First-principles data

compound; space group; system; theory; remark; result
C in place of O close to the boundary between an amorphous Al2O3 film and the underlying bixbyite-structure In2O3(001); -; located in bixbyite-type In2O3 at a distance of 6.2 Å from interface 1; TASK; "one site in one model; includes a wider rearrangement of the stack; an unsure charge correction; its depth differs with its charge; the same calculation in HSE06 missed its lab check"; ε(+6/+2) above E_V of bixbyite In2O3 1.76 eV
Cl at the coincidence interface of Ru(0001) with Ta-terminated WC-type TaN(0001); -; one solute atom per 1.01 nm², matched at 16:13 surface cells, rotated by 13.9°, TaN strained by 2.2% and 2.2%; r²SCAN; "not checked against measurements; an idealized interface, with no sites tried inside the TaN; the host has moments that may be an artifact; the conductor would break within itself first"; surface segregation energy, substitutional solute in bulk Ru to the Ru fracture surface, negative if bound -6.40 eV
MgO; Fm-3m; Na on Mg's site next to Na on Mg's site, in its lowest form at each charge; HSEsol; "the pair may not be bound; not checked against measurements"; "(-1/-2) double acceptor level above the valence band 0.94 eV; pressure derivative of the (-1/-2) level position above the valence-band maximum 8 meV/GPa; ∂(E_CBM − ε(-1/-2))/∂P 55 meV/GPa"
amorphous InGaZnO4 of low density (5.53 g/cm³); -; O atom (neighbours Ga at 1.82 Å (which has 4 O), Ga at 1.89 Å (4 O), Zn at 1.97 Å (4 O)), defect-free, quenched sample 7, 1 eV broadening, energy scale calibrated to ZnO's measured peak; r2SCAN with a full core hole; "such values missed their lab check; a learned potential made the glass"; "X-ray absorption onset E_onset at the O K edge (0.25 Mb criterion) 532.74 eV; spectral centroid E_c of the oxygen K-edge absorption in the range 528 to 548 eV 538.57 eV; O K-edge absorption peak energy (single peak) 535.1 eV"
the reaction O2* → 2 O* on Rh(211) precovered with 7.5 O per nm²; -; 1.07 nm² cell; harmonic transition-state theory on RPBE//rev-vdW-DF2; "an adsorbed state may be short-lived; the layer rearranges into a higher form than its reference, and a lower one may exist; no saddle, as the path falls straight to the products"; "log10 k_fwd (s⁻¹) at 200 °C 8.8; log10 k_fwd (s⁻¹) at 300 °C 9.4; log10 k_fwd (s⁻¹) at 400 °C 9.9"
amorphous Ga-Zn oxide (Ga:Zn = 2:1); -; "Zn atom (bonded to 5 O; to 6 O without the defect; 3.70 Å from the defect) at interstitial H (charge -1; as a hydroxyl; nearest metals Ga at 2.4 Å, Zn at 2.5 Å, Zn at 2.6 Å, Zn at 2.6 Å and Ga at 2.7 Å)"; LAK on r2SCAN geometries; "such values missed their lab check; a learned potential made the glass; metals trap two of the electrons; includes a lasting rearrangement of the glass"; electric quadrupole interaction constant C_Q(⁶⁷Zn) 24.4 MHz
the reaction Cu(iPr-amd)* → Cu(CH3CH(CH2)NC(CH3)NCH(CH3)CH3)* + H* on Al-terminated θ-CuAl2(001) precovered with 16.4 H per nm²; -; 1.83 nm² cell, iPr-amd: N,N'-diisopropylacetamidinate; harmonic transition-state theory on optB88-vdW//rev-vdW-DF2; "the same calculation in rev-vdW-DF2 missed its lab check on clean surfaces' barriers; the surface itself rearranges; the layer rearranges into a higher form than its reference, and a lower one may exist; may include a further rebuilding of the surface; may be too fast, as any rise to the separated fragments isn't counted"; "log10 k_fwd (s⁻¹) at 200 °C -7.2; log10 k_fwd (s⁻¹) at 300 °C -3.8; log10 k_fwd (s⁻¹) at 400 °C -1.4"
a-InGaO (In:Ga = 1:5); -; O atom (neighbours Ga at 1.85 Å (which has 5 O), Ga at 1.87 Å (4 O), Ga at 1.98 Å (5 O)), quenched structure 5, no defects, broadening of 1 eV, energy axis shifted so the ZnO peak matches experiment; LAK with a full core hole on r2SCAN geometries; "not checked against measurements; a learned potential made the glass"; "peak absorption cross section at the oxygen K edge (1st peak out of 2) 1.01 Mb; peak absorption cross section at the oxygen K edge (2nd peak out of 2) 0.70 Mb"
H-terminated diamond(100)-(2×1) with one H per dimer atom; -; "etch step (*C)CH3 + H(g) → *C• + CH4(g) (H• breaking the last C-C back bond; once the site has reacted with 2 H2), simulation cell with a 1.01 nm² cross-section parallel to the surface"; r2SCAN+rVV10; "this method missed its lab check on barriers; semilocal DFT tends to lower or remove radicals' barriers"; "activation barrier relative to the adsorbed state 0.43 eV; transition-state energy relative to the separated reactants 0.33 eV; E_TS − E_products(ads) 4.48 eV; overall energy barrier, desorption included (largest energy rise from any state to any later state) 0.43 eV"
gas-phase dissociative ionization e⁻ + SH(NMe2) → SH + NMe2⁺ (rearranged) + 2 e⁻; -; -; B2GP-PLYP-D3(BJ)//ωB97X-D3(BJ); not checked against measurements; 0 K thermochemical threshold energy 8.18 eV
rutile titanium(IV) oxide; P42/mnm; aluminum incorporated on the titanium sublattice next to fluorine incorporated on the oxygen sublattice, charge +1, spin 1/2, about C1 symmetry, nucleus: O with 3 Ti at 1.93 to 1.98 Å, 2.74 Å from the atom with the most spin, mean of 2 alike; PBEsol on HSE06 geometries; -; "isotropic part of the ¹⁷O hyperfine tensor -2.05 MHz; electron–nuclear dipolar coupling constant T for ¹⁷O (A∥ = A_iso + 2T) -4.92 MHz; e²qQ/h for ¹⁷O 0.92 MHz; Voronoi spin population of the atom 0.030 electrons"
a-InZnO (In:Zn = 1:3); -; "Zn atom (bonded to 4 O; 3.77 Å from the defect) at an O vacancy holding two H (charge +2; as one H on metal and a hydroxyl; the missing O was bonded to 4 Zn; nearest metals Zn at 1.9 Å, Zn at 1.9 Å, Zn at 2.1 Å, Zn at 3.2 Å and Zn at 3.4 Å)"; LAK on r2SCAN geometries; "such values missed their lab check; a learned potential made the glass; the sign means little, as η is near 1"; electric quadrupole interaction constant C_Q(⁶⁷Zn) -10.3 MHz